Simulation summary

Calculations on SrCaBi2O6 (R3) (-0.75% biaxial strain in the (10-10) plane) with r²SCAN+D3(BJ)-ATM yield a mean electronic relative permittivity of 4.580 and a long-wavelength refractive index (mean over directions) of 2.140.
Calculations on chalcopyrite AgAlSe$_{2}$ (I$\bar{4}$2d, No. 122) with PET-OMat-S (machine-learned potential) (remark: without LO-TO splitting) yield a highest zone-center phonon frequency of 343 cm-1.
Calculations on Na$_{2}$LaBiSe$_{4}$ (P2/m, No. 10) with DFT-r2SCAN yield a formation energy of -1.44 eV/atom.
Calculations on Ag6Au2Te3Se (R3) with PET-OMat-S (machine-learned potential) yield a formation energy of -0.08 eV/atom.